First-principles data

We ran r2SCAN+rVV10 on CsP2Se6Y(0001) (P312) (alt. termination) (remark: perhaps lowered by a distortion) and found that its surface energy is 0.34 J/m2.